At the PBE0@PBE level, orthorhombic TaNbS5 (tantalum niobium sulfide) [Pmn21] shows a calculated bandgap energy of 2.6 eV. At the r2SCAN+D3(BJ) level, orthorhombic Ga2AlSb3 (gallium aluminum antimonide) [Imm2] (uniaxial strain ε = +3% along [100]) shows a calculated bandgap energy of 0.4 eV. According to HSE06@PBE, PtSnS [P213] (+3.38% shear strain between [110] and [001]) has a calculated bandgap energy of 1.0 eV. According to r2SCAN meta-GGA, Zr3GeO8 [Pmmm] (+3% uniaxial strain along [010], other dimensions held) has a calculated bandgap energy of 1.7 eV. At the GGA-PBEsol level, monoclinic Ti3Ni3Al2 intermetallic [Pm] (+2% uniaxial deformation along [001], cell otherwise fixed) shows a calculated bandgap energy of 0.0 eV. At the HSE06@PBE level, tetragonal InGa2N3 (indium gallium nitride) [I-4m2] ((001) biaxial strain, ε = +2%) shows a calculated bandgap energy of 1.7 eV. At the PBE0 level, cubic Na2Cd3Te4 (sodium cadmium telluride) [P-43m] shows a calculated bandgap energy of 2.6 eV. At the HSE06 hybrid DFT level, h-barium titanate shows a calculated bandgap energy of 3.3 eV. Measurements on BaTiO3 (P4mm) find a band gap of 3.1 eV (single crystal).